At the DFT-LDA level, the (0 0 1) NiHfAs₂ surface (#62) (19.4 Å thick film) shows a density of states within about 0.2 eV of the Fermi level of 0.566 states/eV per atom.
According to r2SCAN meta-GGA, a neutral Zr monovacancy (V_Zr) (8-fold site) in Zr₁₀In₃Bi₃ (#189) (32-atom simulation cell, with respect to the elemental phases) has a formation energy of 1.7 eV.
According to r2SCAN meta-GGA, the (0 1 0) CsRbTlBi surface (#44) (12.5 Å thick film) has an ionization potential of 1.9 eV.
At the PBEsol+DMFT level, Ba3CaRh2O9 (P-3m1) shows a largest lasting moment of a d shell in the paramagnet of 1.028 μB and a largest instantaneous moment of a d shell of 1.732 μB.